Calculated properties

| Formula | Symmetry | Case | experimental value | Theory | Result |
|---|---|---|---|---|---|
| HfO2 | P42/nmc | (100) surface, 5.4 Å film | HfO2 (phase not stated): electron affinity = 2.5 eV | optB88-vdW | conduction band minimum below the vacuum level 2.4 eV |
| ordered W0.5Mo0.5S2 | P-6m2 | molybdenum-site iron, 1/4 substitution | - | PBE+D3(BJ) | ΔE_sub 2.8 eV |
| Nb2TiVSe8 | C2/m | - | - | PET-OMat-S (machine-learned potential) | heat of formation -0.7 eV per atom |
| yttrium phosphate | - | film, in (100) orientation,, approximately 10 Å thick, with Se on the outermost O sites | - | WC | E_vac − E_VBM 4.6 eV |